DFT results

Within rev-vdW-DF2//r2SCAN+rVV10, 2,2,6,6-tetramethyl-3,5-heptanedione (enol) adsorbed on Si(100)-(2×1), with one Cl on each dimer atom (undissociated, 0.42 molecules/nm²) (remark: not checked against measurements) is found to have an adsorption energy (negative if bound) of -0.49 eV.
Within ωB97M-V//r2SCAN+rVV10, atomic O adsorbed on GaN(10-10), with one F on each top Ga and one H on each top N (adsorbate loading of 1.01 per nm²) (remark: not checked against measurements; a bond of the surface opens) is found to have an adsorption energy (negative if bound) of -2.04 eV and an adsorption energy relative to ½ O2 of 0.63 eV.
Within r2SCAN+rVV10//rev-vdW-DF2, Ru(cymene)(chd) adsorbed on Ru(0001) precovered with 5.0 H per nm² (1.59 nm² cell, chd: 1,3-cyclohexadiene, cymene: p-cymene) (remark: the same calculation in rev-vdW-DF2 missed its lab check on clean surfaces; the search may have missed a lower arrangement of the layer) is found to have an adsorption energy E_ads (negative = bound) of -2.20 eV and a ΔE_ads relative to the clean surface (positive = weaker adsorption) of 0.14 eV.
trimethyl(pyrrolidino)silane adsorbed on amorphous HfO2 with 6.7 OH per nm² (coverage 0.84 per nm², intact) was studied in rev-vdW-DF2//r2SCAN+rVV10 (remark: not checked against measurements; one small patch, and a learned potential made the glass), where its adsorption energy (negative if bound) equals -0.97 eV.
CF3COOH on α-cristobalite SiO2(101) with 4.9 single silanols per nm² (undissociated, 0.61 molecules/nm²) was studied in r2SCAN+rVV10 (remark: this method missed its lab check), where its adsorption energy (negative if bound) equals -0.92 eV.
Within vdW-DF2, NEtMe2 adsorbed on bare Cu(111) (undissociated, 1.14 molecules/nm²) (remark: the same calculation in r2SCAN+rVV10 missed its lab check) is found to have an adsorption energy (negative if bound) of -0.59 eV.
ZnEt2 adsorbed on TiN(111), with a full layer of NH in the places of the next N (undissociated, 0.68 molecules/nm²) was studied in rev-vdW-DF2 (remark: not checked against measurements; an idealized termination), where its adsorption energy (negative if bound) equals -0.50 eV.
Within RPBE-D3//r2SCAN+rVV10, SiMe3(NMe2) adsorbed on amorphous Al2O3 with 7.2 F per nm² (coverage 0.90 per nm², intact) (remark: not checked against measurements; one small patch, and a learned potential made the glass; the surface is metastable, as it has a lower form; a bond of the surface opens) is found to have an adsorption energy (negative if bound) of -1.83 eV.
Within r2SCAN+rVV10//rev-vdW-DF2, Al(N(CH3)2)I2 adsorbed on Al/Sc-terminated Al3Sc(111) (remark: the same calculation in rev-vdW-DF2 missed its lab check) is found to have an adsorption energy E_ads (negative = bound) of -2.40 eV and an E_form (ref. Al(s), CH4(g), NH3(g), HI(g), H2(g)) of -2.57 eV.
surface-bound Al(N(CH3)2)2(Me-amd) on IrAl(110) terminated by both aluminum and iridium atoms (Me-amd: N,N'-dimethylacetamidinate) was studied in r2SCAN+rVV10//rev-vdW-DF2 (remark: the same calculation in rev-vdW-DF2 missed its lab check), where its adsorption energy E_ads (negative = bound) equals -3.13 eV and its formation energy ΔE_f with respect to solid aluminum and gaseous CH4, NH3 and H2 equals 4.64 eV.
Within HSE06-D3//r2SCAN+rVV10, O3 adsorbate on NH2/NH-terminated β-Si3N4(0001) (6.0 NH2 nm⁻², 6.0 NH nm⁻²) (undissociated, 0.67 molecules/nm²) (remark: not checked against measurements; the program warned about an electronic state; the gap nearly closes, so it's sensitive to the cell and method; at best metastable, as a reacted form is lower in r2SCAN+rVV10) is found to have an adsorption energy (negative if bound) of -0.18 eV.
SiCl4 adsorbed on hydroxylated bixbyite In2O3(111), with 3.4 bridging OH per nm² (coverage 0.56 per nm², intact) was studied in RPA@PBEsol//r2SCAN+rVV10 (remark: not checked against measurements; partly dissociated, with a bond stretched by over 18%; at best metastable, as a reacted form is lower in r2SCAN+rVV10; a bond of the surface opens), where its adsorption energy (negative if bound) equals -1.14 eV.
SiH4 on clean GaAs(110) (undissociated, 0.74 molecules/nm²) was studied in HSE06-D3//r2SCAN+rVV10 (remark: the same calculation in r2SCAN+rVV10 missed its lab check), where its adsorption energy (negative if bound) equals -0.47 eV.
Within ωB97M-V//r2SCAN+rVV10, MeSH adsorbed on Si0.5Ge0.5(100)-(2×1), with one H on each dimer atom (undissociated, 0.82 molecules/nm²) (remark: not checked against measurements; one random arrangement of the alloy) is found to have an adsorption energy (negative if bound) of -0.27 eV.
Within RPBE//rev-vdW-DF2, a TiCl3 surface species on C54-TiSi2(131) with Si and Ti in the outermost layer (axis lengths a < b < c) (remark: the same calculation in rev-vdW-DF2 missed its lab check) is found to have an adsorption energy E_ads (negative = bound) of -3.15 eV and a reaction energy of formation from solid titanium, gaseous HCl and gaseous H2 of -5.98 eV.
Within vdW-DF2, Hf(OiPr)4 adsorbed on bare Mo(110) (undissociated, 0.65 molecules/nm²) (remark: the same calculation in r2SCAN+rVV10 missed its lab check; counts from the monomer, though the vapour can be largely dimers) is found to have an adsorption energy (negative if bound) of -2.10 eV.
Within RPBE-D3//r2SCAN+rVV10, adsorbed ZrCl4 on a bare α-MoO3 (010) surface (undissociated, 0.77 molecules/nm²) (remark: not checked against measurements) is found to have an adsorption energy (negative if bound) of -0.43 eV.
Within RPBE//rev-vdW-DF2, MoO2Br adsorbed on the Si-terminated (10-11) surface of hexagonal MoSi2 (remark: the same calculation in rev-vdW-DF2 missed its lab check) is found to have an adsorption energy E_ads (negative = bound) of -3.26 eV and a formation energy ΔE_f with respect to solid molybdenum and gaseous HBr, H2O and H2 of -2.03 eV.
Within RPBE-D3//r2SCAN+rVV10, BCl3 on clean AlN(10-10) (undissociated, 1.08 molecules/nm²) (remark: not checked against measurements; at best metastable, as a reacted form is lower in r2SCAN+rVV10) is found to have an adsorption energy (negative if bound) of -0.59 eV.
ZrCl4 adsorbed on bare wurtzite ZnO(10-10) (coverage 0.75 per nm², intact) was studied in rev-vdW-DF2//r2SCAN+rVV10 (remark: not checked against measurements), where its adsorption energy (negative if bound) equals -3.54 eV.
Within ωB97M-V//r2SCAN+rVV10, H2O2 adsorbed on the hydroxylated bixbyite Y2O3 (111) surface (3.1 bridging OH nm⁻²) (undissociated, 0.52 molecules/nm²) (remark: not checked against measurements; at best metastable, as a reacted form is lower in r2SCAN+rVV10; a bond of the surface opens) is found to have an adsorption energy (negative if bound) of -1.38 eV.